Computed values

PBEsol gives Ni substituting for Ir at the Σ3 (112)[1-10] symmetric tilt grain boundary in IrAl with the CsCl structure (1 solute atom per 0.88 nm²) (remark: not checked against measurements) a min E<sub>seg</sub> vs. substitutional solute in bulk IrAl (E<sub>seg</sub> < 0: segregation favored) of -0.30 eV.